Simulation summary

Ta$_2$WAu (#40)
functional: OFR2
remark: doubtful: it includes the strain energy of another functional's geometry
formation energy referenced to the Pm$\bar{3}$n phases of W$_3$Au and Ta$_3$Au: -6.413 meV per atom

TaW$_5$Au$_2$ (#115)
functional: PBEsol
remark: doubtful
formation energy referenced to the Pm$\bar{3}$n phases of W$_3$Au and Ta$_3$Au: -6.909 meV per atom